Computed values

glassy InGaZnO4, O atom (bonded to 3 In and 1 Zn; to 2 In and 1 Zn without the defect; 2.51 Å from the defect) at interstitial H (charge -1; as H on metal; nearest metals In at 1.9 Å, In at 2.2 Å, Ga at 2.6 Å, Ga at 2.6 Å and Zn at 2.8 Å) | DFT-r2SCAN (remark: such values missed their lab check; a learned potential made the glass; usually not the lowest form at this charge) | C_Q(¹⁷O) 1.95 MHz | quadrupolar asymmetry parameter ηQ 0.77
non-crystalline In-Zn oxide of metal composition In:Zn = 1:2, O atom (bonded to 2 In and 2 Zn; 2.90 Å from the defect) at an O vacancy (charge 0; the missing O was bonded to 2 In and 2 Zn; nearest metals In at 2.0 Å, Zn at 2.0 Å, Zn at 2.1 Å, In at 2.4 Å and Zn at 3.4 Å) | LAK on r2SCAN geometries (remark: such values missed their lab check; a learned potential made the glass; it may ionize in a larger cell) | C_Q(¹⁷O) 3.31 MHz
amorphous 1:1:4 indium-gallium-zinc oxide, O atom (bonded to 4 Zn; 3.15 Å from the defect) at an O vacancy holding two H (charge +2; as one H on metal and a hydroxyl; the missing O was bonded to 1 Ga and 2 Zn; nearest metals Ga at 1.8 Å, Zn at 1.9 Å, Zn at 2.9 Å, Ga at 3.3 Å and Zn at 3.4 Å) | HSE06 on r2SCAN geometries (remark: such values missed their lab check; a learned potential made the glass) | C_Q(¹⁷O) 1.64 MHz
amorphous 3:1:2 indium-gallium-zinc oxide, O atom (bonded to 2 In, 1 Ga and 1 Zn at 1.91 to 2.28 Å), quenched sample no. 3, free of defects | LAK on r2SCAN geometries (remark: such values missed their lab check; a learned potential made the glass) | C_Q(¹⁷O) -1.31 MHz
amorphous In-Ga oxide (In:Ga = 1:1), O atom (bonded to 2 In and 1 Ga; 3.05 Å from the defect) at an O vacancy (charge +2; the missing O was bonded to 1 In and 3 Ga; nearest metals In at 2.0 Å, Ga at 2.3 Å, Ga at 2.5 Å, Ga at 2.6 Å and Ga at 2.9 Å) | HSE06 on r2SCAN geometries (remark: such values missed their lab check; a learned potential made the glass) | C_Q(¹⁷O) 6.34 MHz
amorphous In-Ga-Zn oxide (In:Ga:Zn = 1:1:2), O atom (bonded to 1 In, 1 Ga and 1 Zn; to 1 In, 1 Ga and 2 Zn without the defect; 3.62 Å from the defect) at interstitial H (charge -1; as a hydroxyl; nearest metals Ga at 2.3 Å, Zn at 2.4 Å, Zn at 2.5 Å, Zn at 2.5 Å and In at 3.1 Å) | HSE06 on r2SCAN geometries (remark: such values missed their lab check; a learned potential made the glass; it may ionize in a larger cell; metals trap two of the electrons, and in HSE06 such forms are almost never as stable as charge +1) | C_Q(¹⁷O) 4.61 MHz
amorphous 1:3:6 indium-gallium-zinc oxide, O atom (bonded to 1 Ga and 3 Zn; 3.30 Å from the defect) at an O vacancy holding two H (charge 0; as two H on metals; the missing O was bonded to 1 In, 1 Ga and 1 Zn; nearest metals Ga at 2.2 Å, Zn at 2.2 Å, In at 2.3 Å, Zn at 3.3 Å and Zn at 3.5 Å) | HSE06 on r2SCAN geometries (remark: such values missed their lab check; a learned potential made the glass) | C_Q(¹⁷O) 0.83 MHz
amorphous In-Ga-Zn oxide (In:Ga:Zn = 4:1:1), O atom (bonded to 3 In and 1 Zn at 2.06 to 2.20 Å), defect-free, quenched sample 3 | HSE06 on r2SCAN geometries (remark: such values missed their lab check; a learned potential made the glass) | C_Q(¹⁷O) 3.11 MHz
glassy Ga2O3, O atom (bonded to 3 Ga; 3.63 Å from the defect) at interstitial H (charge -1; as a hydroxyl; nearest metals Ga at 2.4 Å, Ga at 2.4 Å, Ga at 2.5 Å, Ga at 2.8 Å and Ga at 3.2 Å) | HSE06 on r2SCAN geometries (remark: such values missed their lab check; a learned potential made the glass; metals trap two of the electrons, and in HSE06 such forms are almost never as stable as charge +1; includes a lasting rearrangement of the glass) | C_Q(¹⁷O) 5.21 MHz
non-crystalline Ga-Zn oxide of metal composition Ga:Zn = 1:1, O atom (bonded to 1 Ga and 2 Zn; 2.67 Å from the defect) at interstitial H (charge -1; as H on metal; nearest metals Zn at 1.6 Å, Zn at 1.9 Å, Ga at 2.2 Å, Ga at 3.0 Å and Ga at 3.1 Å) | HSE06 on r2SCAN geometries (remark: such values missed their lab check; a learned potential made the glass; usually not the lowest form at this charge) | C_Q(¹⁷O) 5.72 MHz
amorphous In-Ga-Zn oxide (In:Ga:Zn = 4:2:3), O atom (bonded to 2 In, 1 Ga and 1 Zn at 1.85 to 2.24 Å), defect-free, quenched sample 2 | HSE06 on r2SCAN geometries (remark: such values missed their lab check; a learned potential made the glass; the sign means little, as η is near 1) | C_Q(¹⁷O) 2.67 MHz
amorphous 2:1:2 indium-gallium-zinc oxide, O atom (bonded to 3 In and 1 Zn at 2.02 to 2.24 Å), quenched sample no. 2, free of defects | HSE06 on r2SCAN geometries (remark: such values missed their lab check; a learned potential made the glass) | C_Q(¹⁷O) -2.42 MHz
amorphous 1:2:1 indium-gallium-zinc oxide, O atom (bonded to 1 In, 2 Ga and 1 Zn at 1.91 to 2.28 Å), quenched sample no. 1, free of defects | HSE06 on r2SCAN geometries (remark: such values missed their lab check; a learned potential made the glass) | C_Q(¹⁷O) 2.29 MHz
amorphous 2:1:1 indium-gallium-zinc oxide, O atom (bonded to 3 In and 1 Zn; 3.67 Å from the defect) at interstitial H (charge +1; as a hydroxyl; nearest metals Zn at 2.4 Å, Ga at 2.5 Å, In at 2.6 Å, In at 2.7 Å and In at 2.7 Å) | LAK on r2SCAN geometries (remark: such values missed their lab check; a learned potential made the glass) | C_Q(¹⁷O) 2.16 MHz
non-crystalline Ga-Zn oxide of metal composition Ga:Zn = 1:5, O atom (bonded to 2 Ga and 1 Zn; 3.23 Å from the defect) at an O vacancy holding one H (charge +1; as H on metal; the missing O was bonded to 2 Ga and 1 Zn; nearest metals Ga at 1.7 Å, Zn at 1.8 Å, Ga at 3.0 Å, Zn at 3.5 Å and Zn at 3.5 Å) | LAK on r2SCAN geometries (remark: such values missed their lab check; a learned potential made the glass; includes a lasting rearrangement of the glass) | C_Q(¹⁷O) 5.76 MHz
amorphous 3:2:1 indium-gallium-zinc oxide, O atom (bonded to 2 In and 1 Ga; 2.77 Å from the defect) at interstitial H (charge -1; as H on metal; nearest metals Zn at 1.8 Å, In at 1.9 Å, Ga at 2.9 Å, Zn at 3.1 Å and In at 3.1 Å) | LAK on r2SCAN geometries (remark: such values missed their lab check; a learned potential made the glass; usually not the lowest form at this charge) | C_Q(¹⁷O) 4.67 MHz
glassy In2O3, O atom (bonded to 3 In at 2.05 to 2.25 Å), quenched sample no. 4, free of defects | HSE06 on r2SCAN geometries (remark: such values missed their lab check; a learned potential made the glass) | C_Q(¹⁷O) 4.18 MHz
amorphous In-Ga-Zn oxide (In:Ga:Zn = 2:2:1), O atom (bonded to 1 In, 2 Ga and 1 Zn at 1.86 to 2.18 Å), defect-free, quenched sample 1 | LAK on r2SCAN geometries (remark: such values missed their lab check; a learned potential made the glass) | C_Q(¹⁷O) -3.23 MHz
amorphous 5:1:3 indium-gallium-zinc oxide, O atom (bonded to 2 In and 2 Zn; 3.13 Å from the defect) at interstitial H (charge -1; as H on metal; nearest metals Zn at 1.7 Å, Zn at 1.8 Å, Zn at 1.9 Å, In at 3.3 Å and In at 3.3 Å) | HSE06 on r2SCAN geometries (remark: such values missed their lab check; a learned potential made the glass; usually not the lowest form at this charge) | C_Q(¹⁷O) -2.28 MHz
amorphous 5:1:6 indium-gallium-zinc oxide, O atom (bonded to 4 Zn; 3.14 Å from the defect) at an O vacancy holding two H (charge +2; as one H on metal and a hydroxyl; the missing O was bonded to 2 In and 1 Ga; nearest metals Ga at 1.7 Å, In at 2.1 Å, Zn at 3.2 Å, In at 3.3 Å and Zn at 3.4 Å) | LAK on r2SCAN geometries (remark: such values missed their lab check; a learned potential made the glass; the sign means little, as η is near 1) | C_Q(¹⁷O) 2.38 MHz
amorphous Ga-Zn oxide (Ga:Zn = 2:1), O atom (bonded to 2 Ga and 1 Zn at 1.81 to 2.04 Å), defect-free, quenched sample 1 | LAK on r2SCAN geometries (remark: such values missed their lab check; a learned potential made the glass; the sign means little, as η is near 1) | C_Q(¹⁷O) -5.05 MHz